Computed values

TiFe6Ga6 (Immm, no. 71) by r2SCAN → maximum local magnetic moment 2.50 μ_B, saturation magnetic polarisation J_s 0.90 T, magnitude of the spin polarization at the Fermi level 38 %
VMoNF5 (P4cc, no. 103) by r2SCAN+rVV10 → magnetization M 0.12 μB/atom
ordered Sn0.6Ge0.4O2 (P2_1/c, no. 14), compare: mixture by RPBE against the same mixture → ΔE_RPBE vs. competing-phase mixture 56 meV/atom
Eu7Mn2S10 (R-3m, no. 166) by PBE → magnetization M 3.00 μB/atom
CaTiO3 (P6_3/mmc, no. 194) by r2SCAN → calculated density 3.77 g/cm3, energy relative to competing phases 204 meV/atom, cohesive energy 6.30 eV per atom; vs measured: CaTiO3 (orthorhombic, Pnma): density 4.1 g/cm³
CsTlCa2Br6 (Fm-3m, no. 225) by HSEsol → calculated lowest direct bandgap 4.52 eV, bandgap calculated with spin–orbit coupling (SOC) 3.97 eV, calculated density 4.19 g/cm3, energy relative to competing phases 44 meV/atom
Na3Mg2PBr4 (R-3m, no. 166) by HSE06 → calculated lowest direct bandgap 3.48 eV
α-Ta5Si3 by r2SCAN → enthalpy of formation -0.67 eV per atom; vs measured: formation enthalpy -76 kcal/mol, or -0.412 eV/atom (298 K)
KAuI3 (P21/c) by HSE06 → calculated band gap 0.87 eV
Gd2SiO (R-3m, no. 166) by r2SCAN → magnetization M 0.00 μB/atom
post-perovskite NaCoF3 by r2SCAN → magnetization M 0.00 μB/atom
Cd2P3Cl (C2/c, no. 15) by HSE06 → calculated lowest direct bandgap 2.37 eV
In2CrTe4 (I4/m) by HSE06 → calculated lowest direct bandgap 1.83 eV
Ti4MoAl3 (Im-3m) by PBE → magnetization M 0.00 μB/atom
Ba2Mn3CoAs4 (C2/c, no. 15) by r2SCAN → volume per atom 22.8 Å^3/atom
Fe4Co2SiAs (R-3m, no. 166) by r2SCAN → magnetization M 1.46 μB/atom
NiGaGe (F-43m) by r2SCAN → volume per atom 14.8 Å^3/atom
B5CN (C2, no. 5) by PBE → enthalpy of formation -0.30 eV per atom
KN3 (P2/m, no. 10) by r2SCAN+rVV10 → magnetization M 0.00 μB/atom
WCoB (Pnma, no. 62) by r2SCAN → shear modulus 214 GPa, Young's modulus 536 GPa
CsAg2As (P4/nmm, no. 129) by r2SCAN → shear modulus 10 GPa, Young's modulus 25 GPa
Hf2OsTe2 (R3m, no. 160) by r2SCAN+rVV10 → enthalpy of formation -0.37 eV per atom
Li2BeGeO4 (Pc) by an optimally tuned hybrid (PBE-based) → tuned fraction of short-range exact exchange 33.4 %, spread Ω of the Wannier function used in the optimal tuning 0.88 Å²
Rb2Ge2O3 (I2_13, no. 199) by r2SCAN+rVV10 → calculated density 4.36 g/cm3, energy relative to competing phases 54 meV/atom, cohesive energy 4.24 eV per atom
half-Heusler ZrPdSn by r2SCAN+rVV10 → enthalpy of formation -0.87 eV per atom
PdTi2O6 (P-31m, no. 162) by r2SCAN+rVV10 → volume per atom 11.5 Å^3/atom
TaFe3 (P3m1, no. 156) by r2SCAN → maximum local magnetic moment 3.15 μ_B, saturation magnetic polarisation J_s 1.49 T, magnitude of the spin polarization at the Fermi level 17 %, energy advantage of parallel spin alignment over the best alternative arrangement 7 meV per magnetic atom
Ti2FeN (P6_3/mmc, no. 194) by r2SCAN → maximum local magnetic moment 2.32 μ_B, saturation magnetic polarisation J_s 0.27 T, magnitude of the spin polarization at the Fermi level 2 %, energy advantage of parallel spin alignment over the best alternative arrangement 26 meV per magnetic atom
RbBiO2 (R-3m, no. 166) by r2SCAN+rVV10 → enthalpy of formation -1.39 eV per atom
HfRh (Cmcm, no. 63) by PBE → shear modulus 33.6 GPa, Young's modulus 94 GPa
Cs2CuO2 (Immm, no. 71) by the learned potential PET-OMATPES → relative energy ΔE of the lowest-energy competitor found (crystal = 0, both optimised only with a machine-learning force field) 37 meV/atom
Ba4Bi2Cu2O9 (Pmmm, no. 47) by r2SCAN → calculated density 6.95 g/cm3, energy relative to competing phases 194 meV/atom, cohesive energy 4.50 eV per atom, N(E_F) 0.20 per eV per atom